Calculated properties

| Compound | Functional | Remark | Thermochemical threshold energy at 0 K [eV] |
|---|---|---|---|
| gas-phase dissociative ionization e⁻ + BMe2(SiCl3) → BMe2 + SiCl3⁺ + 2 e⁻ | r2SCAN-D4//ωB97X-D3(BJ) | not checked against measurements | 11.49 |